Experimentally, SnO2 (rutile, P42/mnm) has a band gap of 3.6 eV (single crystal). Within GW (G0W0@PBE), trigonal stannic oxide (space group P3121) is found to have a calculated lowest direct bandgap of 2.932 eV.